{"compound": "SrPbBiTaO6", "space_group": "#8", "system": "1 + 1 superlattice", "method": "PBEsol", "remark": "doubtful", "hole effective mass (harmonic mean over directions) [mₑ]": 0.715}
{"compound": "TiSnO4", "space_group": "Cmmm", "system": "1 + 1 superlattice", "method": "GW (G0W0 from LDA)", "theoretical band gap [eV]": 3.37}
{"compound": "FeCoB2", "space_group": "#38", "method": "PET-OMat-S (machine-learned potential)", "G_Hill [GPa]": 144.6, "modulus of elasticity (Hill average) [GPa]": 370.3}
{"compound": "InTe", "system": "sheet, two layers, parallel, Te over Te", "method": "LDA", "interlayer binding energy Eb of the two sheets [J m⁻²]": 0.067}
{"compound": "InGaSe2", "system": "two-dimensional crystal, two layers, parallel, Se over a hollow", "method": "PBE+D3(BJ)", "remark": "doubtful", "CBM depth below vacuum [eV]": 4.72}
{"compound": "LaYH2O4", "space_group": "P-1", "system": "2 + 2 superlattice", "method": "PBEsol", "cell volume per atom [Å3/atom]": 11.9}
{"compound": "BaSrTi2O6", "space_group": "#123", "system": "1 + 1 superlattice", "method": "PBEsol", "cell volume per atom [Å3/atom]": 12.2}
{"compound": "AuAgInSn", "space_group": "#10", "system": "2 + 2 superlattice", "method": "PBE+D3(BJ)", "theoretical band gap [eV]": 0.00}
{"compound": "Cu2MnSnSe2S2", "space_group": "#113", "system": "2 + 2 superlattice", "method": "PBEsol", "magnetic moment per atom [μB/atom]": 0.60}
{"compound": "W2TiRuIr4", "space_group": "#25", "system": "1 + 1 superlattice", "method": "PBEsol", "DOS near EF (about ±0.4 eV) [states/eV per atom]": 0.688}
{"compound": "CrSe2", "system": "sheet, two layers, turned 180°, Se over Se", "method": "HSE06", "theoretical band gap [eV]": 0.00}
{"compound": "BiSbSe3", "system": "sheet, two layers, parallel, Se over a deeper Se", "method": "PBE+D3(BJ)", "remark": "doubtful", "CBM depth below vacuum [eV]": 4.96}
{"compound": "Ga2AlInAs2Sb2", "space_group": "#6", "system": "1 + 1 superlattice", "method": "PBE", "remark": "doubtful: it includes the strain energy of another functional's geometry", "formation energy [eV atom⁻¹]": -0.23}
{"compound": "cubic perovskite SrTiO3", "method": "PBE", "remark": "doubtful", "hole effective mass (harmonic mean over directions) [mₑ]": 1.168}
{"compound": "Bi2S3", "system": "two-dimensional crystal, two layers, turned 180°, S over S", "method": "PET-OMAD-S+D3(BJ) (machine-learned potential)", "interlayer binding energy Eb of the two sheets [J m⁻²]": 0.326}
{"compound": "FeCo2Ni", "space_group": "P4/mmm", "method": "MEAM (force field)", "cell volume per atom [Å3/atom]": 11.2}